An O atom (bonded to 1 In, 2 Ga and 1 Zn; 2.65 Å from the defect) at interstitial H (charge -1; as H on metal; nearest metals Zn at 1.7 Å, Zn at 1.7 Å, Zn at 2.4 Å, Zn at 2.5 Å and Zn at 3.0 Å) in InGaZnO4 quenched into the amorphous state at 270 K ps⁻¹ was studied in HSE06 on r2SCAN geometries (remark: such values missed their lab check; a learned potential made the glass; usually not the lowest form at this charge), where its ¹⁷O C_Q equals -2.43 MHz.